| compound | system | theory | transition-state interatomic distance of the Mo–Cl bond broken in the reaction [Å] | νi(TS), lower bound [cm^-1] |
|---|---|---|---|---|
| Ru(0001)-(2×2)-O surface (0.25 ML, hcp sites) | reaction MoO2Cl2 → MoO2Cl* + Cl* (dissociative adsorption), lateral cell area of 1.01 nm² | r²SCAN+rVV10 | 3.15 | 79 |